Simulation summary

With r2SCAN, we obtain for LiNbMoB6 (space group P63/mmc) a mass per unit volume of 5.56 g/cm^3, an energy above the convex hull of competing phases of -77 meV per atom, an E_coh per atom of 6.25 eV atom⁻¹ and a density of states at the Fermi level of 0.06 per eV per atom.